Computed values

wurtzite ZnO in P63mc, interstitial H, charge +1, atom: Zn with 4 O at 1.91 to 2.26 Å and 3 Zn at 2.74 Å, 2.1 Å from the defect by HSE06 ΔSCF on r2SCAN geometries (remark: such values missed their lab check, which had only other elements) -> Zn 2p binding energy shift with respect to the pristine bulk 1.13 eV
an O vacancy with added 2 H near the interface of amorphous Al2O3 on amorphous SiO2, 0.6 Å into the amorphous Al2O3 from interface 1 by HISS (remark: one site in one model; not checked against measurements) -> total binding energy with respect to 2 isolated H atoms (positive = stable), with the charge state held at 0 5.02 eV, total binding energy with respect to 2 isolated H atoms (positive = stable), Fermi level at the a-Al₂O₃ conduction band edge 5.02 eV